First-principles data

Ga7AlP8 (gallium aluminum phosphide) (P-4m2); MACE-MPA-0 (machine-learned potential); mean atomic volume 20.9 Å³ per atom
intermetallic TiMo (Cmmm), +3% uniaxial strain along [001]; EAM (force field) (remark: doubtful: it relaxed to a cell whose proportions differ from the given one's by over 8%); mean atomic volume 16.8 Å³ per atom
CdZnSe2 (cadmium zinc selenide) (P3m1); SCAN; mean atomic volume 25.4 Å³ per atom
SnSi3O8 (P1); MACE-MPA-0 (machine-learned potential); mean atomic volume 19.2 Å³ per atom